Within DFT-HSE06, substitutional S adjacent to substitutional S in diamond (C) (remark: S_C–S_C(+3) may not be converged) is found to have an Eb for S_C^+ + S_C^2+ → (S_C–S_C)^3+ (energy cost of separating the pair) of -2.06 eV.